Simulation summary

Crystal; Symmetry; Theory; Calculated bandgap [eV]
ordered YTiSi₀.₇₅Ge₀.₂₅; I4mm; HSE06 hybrid DFT; 0.00